Simulation summary

- otherwise H-covered Si(001)-2×1 with rebonded SB steps, reaction C2H2(g) → C2H2* (addition to dangling bonds; one C atom bonds to each site) at two neighbouring rebonded atoms at a step's foot (bare Si and bare Si), 4.73 nm² cell: r2SCAN+rVV10 (remark: one of the step's bonds has already formed) ZPE contribution to the adsorption energy of the precursor state before reaction 0.04 eV
- bare Co(0001), reaction MoF6 → MoF5* + F* (dissociative adsorption), 0.84 nm² cell: r2SCAN+rVV10 ZPE contribution to the adsorption energy of the precursor state before reaction -0.03 eV, zero-point energy correction to the reaction energy from the separated reactants to the product -0.02 eV